Calculated properties

SOGGA11 predicts that Sn₃PbSe₂S₂ [Cmmm] (remark: doubtful: the cell and its end members may not have kept one structure) has an energy of mixing from PbSn3Se4 and PbSn3S4 in the Cmmm structure of 20.50 meV/atom.